[DFT-HSE06] sapphire (Al2O3), Ca_Al-Ge_Al associate, charge +1, spin 1/2, about C1 symmetry, nucleus: O with 4 Al at 1.87 to 2.18 Å and 1 O at 2.12 Å, with the most spin: Fermi contact hyperfine coupling a_iso of ¹⁷O = -59.9 MHz, uniaxial hyperfine constant b of the oxygen-17 nucleus (A∥ = a + 2b) = -80.9 MHz, electric quadrupole interaction constant eQV_zz/h of O-17 = -8.34 MHz, asymmetry parameter η = 0.40, ∫(ρ↑ − ρ↓) dV over the atom's Voronoi cell = 0.490 electrons, l = 0 projected spin population in the atom's PAW sphere = 0.011 electrons
[PBEsol on HSE06 geometries] ZrSiO4 in I41/amd, Al on Si's site next to a vacancy of O, charge 0, spin 1/2, about Cs symmetry, nucleus: O with 1 Al at 1.72 Å and 2 Zr at 2.05 to 2.22 Å, 1.72 Å from the atom with the most spin, mean of 2 alike: Fermi contact hyperfine coupling a_iso of ¹⁷O = -12.2 MHz, uniaxial hyperfine constant b of the oxygen-17 nucleus (A∥ = a + 2b) = -3.38 MHz, electric quadrupole interaction constant eQV_zz/h of O-17 = 1.33 MHz, ∫(ρ↑ − ρ↓) dV over the atom's Voronoi cell = 0.022 electrons
[DD-PBE0 on HSE06 geometries] ferroelectric orthorhombic HfO2, Al_Hf-H_i associate, charge +1, spin 1/2, about C1 symmetry, nucleus: O with 2 Hf at 2.04 to 2.13 Å and 1 O at 2.29 Å, with the most spin (remark: a lower, rearranged state exists; the electron may be partly the host's own): Fermi contact hyperfine coupling a_iso of ¹⁷O = -40.6 MHz, uniaxial hyperfine constant b of the oxygen-17 nucleus (A∥ = a + 2b) = -96.8 MHz, electric quadrupole interaction constant eQV_zz/h of O-17 = -10.4 MHz, ∫(ρ↑ − ρ↓) dV over the atom's Voronoi cell = 0.612 electrons
[DFT-HSE06] anatase TiO2 in I41/amd, point defect Zn_Ti, charge -1, spin 1/2, about C2v symmetry, nucleus: O with 2 Ti at 2.07 Å and 1 Zn at 2.21 Å, with the most spin (remark: this charge is never the stable one): Fermi contact hyperfine coupling a_iso of ¹⁷O = -49.8 MHz, uniaxial hyperfine constant b of the oxygen-17 nucleus (A∥ = a + 2b) = -131 MHz, electric quadrupole interaction constant eQV_zz/h of O-17 = -14.5 MHz, asymmetry parameter η = 0.25, ∫(ρ↑ − ρ↓) dV over the atom's Voronoi cell = 0.900 electrons, l = 0 projected spin population in the atom's PAW sphere = 0.013 electrons